{"formula": "Mn2Fe2Al7", "sg": "C2/m", "xc": "r²SCAN", "⟨dNN⟩ (Fe site, 8-fold coordination) [Å]": 2.570}